Calculated properties

the first intermediate in the aqueous oxidation of the In-Sb bond of In(OH)2(H2O)-SbH2 (a cluster model of InSb) by Br2 (3 further explicit waters, etchant at 1 mol/L, multistep oxidation; at this point: with the bond whole and no new group other than water on the metal after the oxidant has split) was studied in ωB97M-V/SMD//B3LYP-D4, where its WBI of the In–Sb bond to the leaving group equals 0.34, its IAO atomic charge at the In centre equals 1.51 e and its leaving-antimony IAO charge equals 0.74 e.